[HSE06+D3(BJ)] SnAsSe3, 2D slab, parallel-stacked bilayer, Se on top of Se: DOS within ~0.2 eV of E_F = 0.374 states/eV per atom
[HSE06+D3(BJ)] NiTe, sheet: DOS within ~0.2 eV of E_F = 0.645 states/eV per atom
[OFR2] Ta2CSeTe, 2D slab: DOS within ~0.2 eV of E_F = 0.197 states/eV per atom
[optPBE-vdW] InSb2Te4, 2D slab, bilayer, parallel stacking, Te over Sb (remark: doubtful): DOS within ~0.2 eV of E_F = 0.538 states/eV per atom
[HSEsol] CoSe (cobalt monoselenide), 2D slab, 180°-twisted bilayer, Se-on-Se stacking: DOS within ~0.2 eV of E_F = 0.581 states/eV per atom
[HISS+SOC] Co2AsTe2, sheet, two layers, turned 180°, Te over Co: DOS within ~0.2 eV of E_F = 0.153 states/eV per atom
[r2SCAN+D3(BJ)] Ni3GeTe2, sheet: DOS within ~0.2 eV of E_F = 0.539 states/eV per atom
[N12-SX] HfBiTe, 2D slab: DOS within ~0.2 eV of E_F = 0.359 states/eV per atom
[DFT-LDA] Ti2PSe2, 2D slab, bilayer, one layer rotated by 180°, Se directly above P: DOS within ~0.2 eV of E_F = 0.414 states/eV per atom
[r2SCAN meta-GGA] Ni2AsSe2, 2D slab, bilayer, one layer rotated by 180°, Se directly above As: DOS within ~0.2 eV of E_F = 0.469 states/eV per atom
[r2SCAN+rVV10] FeCl2, sheet, two layers, turned 180°, Cl over Cl: DOS within ~0.2 eV of E_F = 0.716 states/eV per atom, spin polarization around the Fermi energy = -100 %, largest local magnetic moment (spin contribution) = 3.610 Bohr magnetons, bilayer E_bind per unit area = 0.140 J/m²
[HSE06+D3(BJ)] Ni2SnTe2, sheet, two layers, parallel, Te over Te: DOS within ~0.2 eV of E_F = 0.415 states/eV per atom
[rVV10] InSb2Se, 2D slab, parallel-stacked bilayer, Sb on top of Sb: DOS within ~0.2 eV of E_F = 0.391 states/eV per atom, bilayer E_bind per unit area = 0.645 J/m²
[vdW-DF3-opt2] TaSe2 (tantalum(IV) selenide), 2D slab: DOS within ~0.2 eV of E_F = 0.611 states/eV per atom
[DFT-LDA] MnSeTe, 2D slab, bilayer, parallel stacking, Se over Te: DOS within ~0.2 eV of E_F = 0.671 states/eV per atom, spin polarization around the Fermi energy = -15.64 %, largest local magnetic moment (spin contribution) = 2.828 Bohr magnetons
[r2SCAN+rVV10] Ni3GaTe2, 2D slab: DOS within ~0.2 eV of E_F = 0.570 states/eV per atom
[r2SCAN meta-GGA] SnZnS2, 2D slab, parallel-stacked bilayer, S on top of S: DOS within ~0.2 eV of E_F = 0.233 states/eV per atom